Al2O3(010) surface (Cmc2_1) was studied in r2SCAN, where its surface energy γ equals 1.37 J/m^2. When Al2O3 (phase not stated) is measured, the mean surface energy is 0.9 J/m². Sb4Se4Sn(01-13) surface (P-3m1) was studied in r2SCAN+rVV10, where its surface energy γ equals 0.46 J/m^2. Within r2SCAN+rVV10, the (100) surface of Bi2Mg9Te6 (I213) is found to have a surface energy γ of 0.25 J/m^2. The (11-20) surface of Nb9PdAs7 (P-6) was studied in r2SCAN, where its surface energy γ equals 1.79 J/m^2. B2Ni2Tc(20-1) surface (C2/m) (no spin) was studied in r2SCAN, where its surface energy γ equals 2.45 J/m^2. Co4Mn2PSi(112) surface (P4/mmm) was studied in r2SCAN, where its surface energy γ equals 2.10 J/m^2. Within r2SCAN, Mn3NiY2(02-21) surface (R-3m) is found to have a surface energy γ of 1.38 J/m^2. The (101) surface of LaFe5P3 (Pnma) was studied in r2SCAN, where its surface energy γ equals 1.30 J/m^2. Within r2SCAN+rVV10, needle-like HfSe3Sr(100) surface is found to have a surface energy γ of 0.70 J/m^2. Ga2MnMoRu3Ti(001) surface (Cmme) was studied in r2SCAN, where its surface energy γ equals 2.47 J/m^2. Within r2SCAN, GaO12SbTi4(031) surface (P2_12_12) is found to have a surface energy γ of 1.20 J/m^2. Within r2SCAN, the (10-10) surface of Zr2Mn3Ge (P63/mmc) is found to have a surface energy γ of 1.95 J/m^2. Within r2SCAN+U, Cr2F13NaO5Tc4(100) surface (C2) (remark: may be polar) is found to have a surface energy γ of 0.93 J/m^2. CaO5Sc3(131) surface (Cmcm) was studied in r2SCAN, where its surface energy γ equals 1.19 J/m^2. CoSi(011) surface (P2_1/c) (no spin) was studied in r2SCAN, where its surface energy γ equals 1.99 J/m^2. Within r2SCAN, BrCl5Cs2Sb(110) surface (I4_1/amd) is found to have a surface energy γ of 0.11 J/m^2.